Simulation summary

1. La4O4S3 in Amm2, (101) surface: r2SCAN+rVV10 γ_surf 0.9 J m-2
2. N2ScTi2 in R-3m, no. 166, spin-orbit: if heavy: r2SCAN with the coupling to phonons linear specific heat coefficient γel (r2SCAN, incl. any SOC correction) 8.35 mJ/(mol K²)
3. BO3Rh in R-3c, no. 167: PBE0, of the electrons alone, at long wavelengths birefringence 0.087, n 2.275
4. TiVSnC in P63mc: r2SCAN+rVV10 (remark: the magnetic order is undecided) magnetization M 0.0 μB/atom
5. FeMn2O6Ta in R3, no. 146: DFT (r2SCAN) highest magnetic moment on any atom 4.07 μB, μ_0M_s 0.00 T, ferromagnetic stabilization energy relative to the lowest competing magnetic order -134 meV per magnetic atom
6. CdGe2MgP4 in I-4, no. 82: Boltzmann equation in the hybrid HSE06 proportion of lattice thermal conductivity due to interband phonon tunnelling at room temperature (Boltzmann transport, HSE06) 0.50 %, ratio of maximum to minimum directional lattice thermal conductivity at room temperature from the Boltzmann transport equation with HSE06 1.05, κL along the lowest-κ direction at room temperature (HSE06, BTE) 14.09 W/(m·K), mean ratio of phonon linewidth to phonon frequency at room temperature from the Boltzmann equation with HSE06 force constants 0.71 %, directionally averaged HSE06 κL at room temperature 14.55 W/(m·K)
7. ordered MgSe0.2S0.8 in I4/mmm, no. 139: Boltzmann equation in the hybrid HSE06 proportion of lattice thermal conductivity due to interband phonon tunnelling at room temperature (Boltzmann transport, HSE06) 7.00 %, ratio of maximum to minimum directional lattice thermal conductivity at room temperature from the Boltzmann transport equation with HSE06 1.48, κL along the lowest-κ direction at room temperature (HSE06, BTE) 5.34 W/(m·K), mean ratio of phonon linewidth to phonon frequency at room temperature from the Boltzmann equation with HSE06 force constants 2.40 %, directionally averaged HSE06 κL at room temperature 7.03 W/(m·K)
8. potassium thioantimonite in P2_13, no. 198: hybrid DFT (HSE06) calculated electronic band gap 3.5 eV
9. potassium tellurite in P-3, no. 147: r2SCAN, without spin-orbit coupling, over all directions CBM effective mass 1.25 m0
10. CuMgO4V in Cmcm, no. 63: r2SCAN+U density 4.35 g/cm^3, energy relative to competing phases 5 meV atom⁻¹
11. AgZn2InSe4 in I-42m: perturbation theory (r2SCAN) ε∞ (AMSET input) 7.3
12. AsBeGeP in Cc, no. 9: Boltzmann equation in r2SCAN relative coherence contribution to the lattice thermal conductivity at room temperature (r2SCAN) 0.10 %, lattice thermal conductivity anisotropy ratio κ_max/κ_min at room temperature (BTE, r2SCAN) 1.10, smallest principal value of the lattice thermal conductivity tensor at room temperature from the Boltzmann transport equation with r²SCAN 46.07 W/(m·K), mean phonon Γ/ω (r2SCAN, 300 K) 0.3 %, average lattice thermal conductivity at room temperature from the Boltzmann transport equation with r2SCAN 47.66 W/(m·K)
13. yttrium monocarbide in C2/m, no. 12: rev-vdW-DF2 atomic volume 18 A^3/atom
14. Ag2SeSiTe2(0 1 0) surface in Cmc2_1, no. 36: r2SCAN+rVV10 γ_surf 0.3 J m-2
15. Co4Ga3Ge in R3, no. 146: r2SCAN+DMFT at 600 K with a fixed double counting change in resistivity ρ on lowering the assumed scattering rate from Γ to Γ/10 65 %
16. Pt2SnY in P6_3/mmc, no. 194: r2SCAN, from the Fermi surface ⟨ħω_p⟩ 4.77 eV
17. CuMnNiO4 in Imma, no. 74: r2SCAN+U G 41 GPa, Young's modulus (Y) 113 GPa
18. Sc5Si2Te in Cmcm, no. 63: r2SCAN+rVV10 magnetization M 0.0 μB/atom
19. AlCo3Fe2 in Cmmm, no. 65: DFT (r2SCAN) density 7.64 g/cm^3, energy relative to competing phases 16 meV atom⁻¹, cohesive energy of the solid 4.84 eV/atom, density of states at the Fermi energy 0.17 per eV per atom
20. As2ErNi4(2 1 1) surface in P4_2/mnm, no. 136, spin polarization neglected: DFT (r2SCAN) WF 4.3 eV
21. ScGa3N4 in Cm: hybrid DFT (HSE06) calculated smallest direct gap 3.42 eV
22. ordered Hg0.25Zn0.75Te in Pmn2_1, no. 31: r2SCAN+rVV10 r2SCAN Boltzmann-transport lattice thermal conductivity κl along the best-conducting direction at room temperature 2.89 W/(m·K)
23. CuSb3Sn2(11-21) surface in P3m1, no. 156: r2SCAN+rVV10 γ_surf 0.4 J m-2
24. CsO2Sm in P6_3/mmc, no. 194: a thermal average over PBEsol's bands (fitted to HSE06's) m*_cond (electrons, HSE06 bands) 0.501 m0